{"formula": "(110)-oriented CoTi surface", "sg": "Pm-3m, no. 221", "case": "16.6 Å film", "xc": "PBEsol", "surface energy σ [J/m²]": 2.0}